DFT results

Formula	System	Functional	Remark	Minimum bond distance r_min(Hf–O) [Å]	Longest Hf–O bond length [Å]	Hf–N(ads) bond length [Å]
bare monoclinic HfO2(-111)	surface Hf atom (bonded to 5 O, and to N of the adsorbate; 1.1 Å below the adsorbate-free surface's top heavy atom) beside the adsorbed product of the step Hf(NMe2)3* → Hf(NMe2)2* + NMe2* (earlier: Hf(NMe2)4 dissociates at its bond to NMe2), coverage 0.76 per nm²	r²SCAN+rVV10	the product may have lower forms	2.03	2.23	2.14